DFT results

| compound | symmetry | functional | energy of formation [eV per atom] |
|---|---|---|---|
| orthorhombic Ir<sub>3</sub>CoMo<sub>4</sub> | Pmm2 | r2SCAN | -0.20 |
| orthorhombic InCuBaS<sub>3</sub> | Pmn2<sub>1</sub> | r2SCAN+rVV10 | -1.16 |
| Li5Ag4CuSc6In4O20 | C2/m | r2SCAN | -2.32 |
| HfSi23O48 | C2/m | r2SCAN0 | -2.96 |
| hexagonal Ti<sub>6</sub>Hg<sub>3</sub>N<sub>4</sub> | P6<sub>3</sub>/mmc | PBEsol | -1.31 |
| orthorhombic Ti<sub>4</sub>BN<sub>2</sub> | Cmcm | r2SCAN+rVV10 | -1.49 |
| triclinic Al<sub>3</sub>Y<sub>4</sub>Sr<sub>4</sub>Ba<sub>4</sub>SiO<sub>17</sub>N<sub>2</sub>F | P1 | r2SCAN | -3.17 |
| monoclinic WKO<sub>3</sub>F | P2<sub>1</sub>/m | r2SCAN | -2.55 |
| monoclinic SnCdAg<sub>2</sub>SeS<sub>3</sub> | Cm | r2SCAN+rVV10 | -0.42 |
| Ca11Sb12O41 | P3m1 | HSE06 | -2.07 |
| orthorhombic Ta<sub>3</sub>Cu<sub>6</sub>La<sub>3</sub>Ba<sub>6</sub>O<sub>25</sub> | Cmmm | r2SCAN | -2.60 |
| monoclinic Sn<sub>5</sub>BiSe<sub>6</sub> | P2<sub>1</sub>/m | rev-vdW-DF2 | -0.41 |
| MnIn23As7TeSe24 | Cm | r2SCAN+rVV10 | -0.57 |
| tetragonal TaBO<sub>4</sub> | I4<sub>1</sub>/a | r2SCAN | -2.72 |
| hexagonal Sr<sub>10</sub>O<sub>25</sub>P<sub>6</sub> | P-6 | r2SCAN | -3.14 |
| orthorhombic WTaAgS<sub>4</sub> | Cmcm | r2SCAN+rVV10 | -0.88 |